DFT results

crystal & space group & system & functional & remark & result \\
\hline
monoclinic zirconia & P2_1/c & nearest-neighbor Ge_{Zr}–V_{O} pair & r2SCAN meta-GGA & - & ε(2+/0) − E_v 2.33 eV; ε(0/−) − E_v 3.35 eV; ε(−/2−) − E_v 3.86 eV \\
monoclinic Sr2TiO(PO4)2 & Cc & Li_{Sr} center, site 4a at 0 0.38 0.5 & r²SCAN with HSE06 band edges & further charges may be stable & ε(0/−) − E_v 1.37 eV; E_c − ε(0/−) 3.16 eV \\
Na2LuMoO4(PO4) & Ibca & Nb on Mo's site & r²SCAN with HSE06 band edges & further charges may be stable & ε(0/−) − E_v 2.09 eV; E_c − ε(0/−) 3.62 eV \\
rock-salt PbSe & Fm-3m & Bi on Pb's site & r²SCAN+rVV10 with HSE06 band edges & further charges may be stable & ε(+/0) − E_v 0.72 eV; E_c − ε(+/0) 0.00 eV \\
rhombohedral Cu4Zr7S16 & R3m & V_{Zr} center, site 3a at 0 0 0.81 & r²SCAN with HSE06 band edges & further charges may be stable & ε(2+/0) − E_v 0.23 eV; E_c − ε(2+/0) 0.86 eV; ε(0/2−) − E_v 0.60 eV; E_c − ε(0/2−) 0.49 eV; ε(2−/4−) − E_v 0.88 eV; E_c − ε(2−/4−) 0.21 eV \\
orthorhombic Mg3MoN4 & Pmn2_1 & Mg_{Mo} center & DD-RSH-CAM & - & ε(3−/4−) − E_v 4.55 eV; E_c − ε(3−/4−) 0.56 eV \\
monoclinic HfO2 & P21/c & C on O's site next to interstitial F & HSE06 hybrid DFT & the host may rearrange around C_O–F_i(-1); C_O–F_i can rearrange into a lower defect & ε(0/−) − E_v 3.42 eV; E_c − ε(0/−) 2.26 eV; ε(−/3−) − E_v 3.75 eV; E_c − ε(−/3−) 1.94 eV \\
4H-silicon carbide & - & nearest-neighbor As_{Si}–F_{C} pair & HSE06 hybrid DFT & - & ε(2+/+) − E_v 1.96 eV; E_c − ε(2+/+) 1.18 eV; ε(+/0) − E_v 2.45 eV; E_c − ε(+/0) 0.69 eV \\
zinc-blende ZnSe & F-43m & In on Zn's site next to a vacancy of Se & HSE06 hybrid DFT & - & ε(3+/+) − E_v 0.30 eV; E_c − ε(3+/+) 2.11 eV; ε(+/−) − E_v 2.04 eV; E_c − ε(+/−) 0.38 eV \\
beta-NaFeO2-type magnesium silicon nitride & - & Si_{Mg} center & DD-RSH-CAM & - & ε(2+/0) − E_v 4.45 eV; E_c − ε(2+/0) 2.00 eV; ε(0/−) − E_v 5.39 eV; E_c − ε(0/−) 1.06 eV; ε(−/2−) − E_v 5.64 eV; E_c − ε(−/2−) 0.81 eV \\
orthorhombic La3AlO6 & Cmc2_1 & Fe_{Al} center & r²SCAN with HSE06 band edges & - & ε(0/−) − E_v 3.93 eV; E_c − ε(0/−) 1.87 eV; ε(−/2−) − E_v 4.69 eV; E_c − ε(−/2−) 1.11 eV; ε(2−/3−) − E_v 5.68 eV; E_c − ε(2−/3−) 0.12 eV \\
half-Heusler TiCoSb & F-43m & O on Sb's site & r²SCAN with HSE06 band edges & - & ε(−/2−) − E_v 0.95 eV; E_c − ε(−/2−) 0.46 eV; ε(2−/3−) − E_v 1.12 eV; E_c − ε(2−/3−) 0.28 eV \\
monoclinic GeSeS & P2_1/c & N_{Se} center & r²SCAN+rVV10 with HSE06 band edges & - & ε(0/−) − E_v 1.08 eV; E_c − ε(0/−) 1.53 eV \\
α-Ga2O3 & R-3c & Tm on Ga's site & r²SCAN with HSE06 band edges & 4f levels left out & ε(+/0) − E_v 0.77 eV; E_c − ε(+/0) 3.85 eV \\
Y3ScO6 & Ia-3 & Zr on Y's site & DD-RSH-CAM & - & ε(+/0) − E_v 6.04 eV; E_c − ε(+/0) 0.68 eV; ε(0/−) − E_v 6.15 eV; E_c − ε(0/−) 0.58 eV \\
zinc oxide (ZnO) & - & nearest-neighbor Na_{Zn}–V_{Zn} pair & r2SCAN meta-GGA & - & ε(2−/3−) − E_v 0.95 eV \\